- H_O (one H on an O site) in amorphous In-Al-Zn oxide with In:Al:Zn = 3:1:2, averaged over sites: HSE06 (relaxed in HSE06) (remark: a learned potential made the glass; not checked against measurements) energy change per H on filling the vacancy from H2 gas (negative if energy is released), charge state +2 when empty and +1 when filled, EF = EC -0.19 eV
- an O vacancy holding one H in amorphous In-Hf oxide (In:Hf = 5:1), mean over sites: HSE06 (remark: a learned potential made the glass; not checked against measurements) energy change per H on filling the vacancy from H2 gas (negative if energy is released), charge state 0 when empty and +1 when filled, EF = EC -0.25 eV, energy change per H on filling the vacancy from H2 gas (negative if energy is released), charge state +2 when empty and +1 when filled, EF = EC -0.12 eV